TlOsOBr4 (#12) by r²SCAN+rVV10 => Bader partial charge averaged over Tl sites 0.73 e, Bader partial charge averaged over Os sites 1.60 e, Bader partial charge averaged over O sites -0.90 e, Bader partial charge averaged over Br sites -0.36 e
Y4ZnSe3 (#139) by r²SCAN => Bader partial charge averaged over Y sites 1.67 e, Bader partial charge averaged over Zn sites -1.90 e, Bader partial charge averaged over Se sites -1.59 e
Ba2CeSbO6 (#12) by r²SCAN+U => Bader partial charge averaged over Ba sites 1.58 e, Bader partial charge averaged over Ce sites 2.09 e, Bader partial charge averaged over Sb sites 3.03 e, Bader partial charge averaged over O sites -1.38 e
Ba3CaF8 (#139) by r²SCAN => Bader partial charge averaged over Ba sites 1.71 e, Bader partial charge averaged over Ca sites 1.72 e, Bader partial charge averaged over F sites -0.86 e
C3H5LiO4 (P21/c) by r²SCAN+rVV10 => Bader partial charge averaged over Li sites 0.90 e, Bader partial charge averaged over H sites 0.29 e, Bader partial charge averaged over C sites 0.92 e, Bader partial charge averaged over O sites -1.28 e
ScPt3Zn2 (#164) by r²SCAN => Bader partial charge averaged over Sc sites 1.69 e, Bader partial charge averaged over Pt sites -0.96 e, Bader partial charge averaged over Zn sites 0.60 e
Ti2Rh2Zn (#71) by r²SCAN => Bader partial charge averaged over Ti sites 1.40 e, Bader partial charge averaged over Rh sites -1.42 e, Bader partial charge averaged over Zn sites 0.04 e
Ti4Mo2Al3 (C2/m) by r²SCAN => Bader partial charge averaged over Ti sites 0.89 e, Bader partial charge averaged over Mo sites -1.58 e, Bader partial charge averaged over Al sites -0.13 e
Ba3Zn2Sn2 (C2/m) by r²SCAN => Bader partial charge averaged over Ba sites 1.19 e, Bader partial charge averaged over Zn sites -0.51 e, Bader partial charge averaged over Sn sites -1.28 e
Sr3Pd4Bi4 (#71) by r²SCAN+rVV10 => Bader partial charge averaged over Sr sites 1.43 e, Bader partial charge averaged over Pd sites -0.70 e, Bader partial charge averaged over Bi sites -0.37 e
Sr2Pt5B4 (#12) by r²SCAN => Bader partial charge averaged over Sr sites 1.46 e, Bader partial charge averaged over Pt sites -0.56 e, Bader partial charge averaged over B sites -0.03 e
RbV3Sb5 (#191) by r²SCAN+rVV10 => Bader partial charge averaged over Rb sites 0.80 e, Bader partial charge averaged over V sites 0.72 e, Bader partial charge averaged over Sb sites -0.59 e
K2C3O3N3H (#63) by r²SCAN => Bader partial charge averaged over K sites 0.88 e, Bader partial charge averaged over C sites 1.89 e, Bader partial charge averaged over O sites -1.32 e, Bader partial charge averaged over N sites -1.33 e, Bader partial charge averaged over H sites 0.52 e
La6CrSn2S14 (#1) by r²SCAN => Bader partial charge averaged over La sites 1.95 e, Bader partial charge averaged over Cr sites 1.19 e, Bader partial charge averaged over Sn sites 1.60 e, Bader partial charge averaged over S sites -1.15 e
BaMgBiSb (I4/mmm) by r²SCAN+rVV10 => Bader partial charge averaged over Ba sites 1.28 e, Bader partial charge averaged over Mg sites 1.51 e, Bader partial charge averaged over Bi sites -2.17 e, Bader partial charge averaged over Sb sites -0.62 e
PrCu2Ge2 (#139) by r²SCAN => Bader partial charge averaged over Pr sites 1.54 e, Bader partial charge averaged over Cu sites -0.17 e, Bader partial charge averaged over Ge sites -0.60 e
Cr4RuPd (#216) by r²SCAN => Bader partial charge averaged over Cr sites 0.36 e, Bader partial charge averaged over Ru sites -0.68 e, Bader partial charge averaged over Pd sites -0.74 e
BiFeO4 (#88) by r²SCAN+U => Bader partial charge averaged over Bi sites 2.60 e, Bader partial charge averaged over Fe sites 1.92 e, Bader partial charge averaged over O sites -1.13 e
RaSrCo2O6 (#38) by r²SCAN+U => Bader partial charge averaged over Ra sites 1.67 e, Bader partial charge averaged over Sr sites 1.70 e, Bader partial charge averaged over Co sites 1.60 e, Bader partial charge averaged over O sites -1.09 e
La2RhIn3 (Pmm2) by r²SCAN => Bader partial charge averaged over La sites 1.42 e, Bader partial charge averaged over Rh sites -1.25 e, Bader partial charge averaged over In sites -0.53 e
Y4Ga2O9 (#60) by r²SCAN => Bader partial charge averaged over Y sites 2.23 e, Bader partial charge averaged over Ga sites 1.90 e, Bader partial charge averaged over O sites -1.41 e
C12H8Br2N2O2 (P21/c) by r²SCAN+rVV10 => Bader partial charge averaged over C sites 0.05 e, Bader partial charge averaged over H sites 0.10 e, Bader partial charge averaged over O sites -0.55 e, Bader partial charge averaged over N sites -0.03 e, Bader partial charge averaged over Br sites -0.09 e
Fe3Pt5 (#65) by r²SCAN => Bader partial charge averaged over Fe sites 0.88 e, Bader partial charge averaged over Pt sites -0.53 e
V2Cr4C3P3 (#15) by r²SCAN => Bader partial charge averaged over V sites 1.43 e, Bader partial charge averaged over Cr sites 1.18 e, Bader partial charge averaged over C sites -1.58 e, Bader partial charge averaged over P sites -0.94 e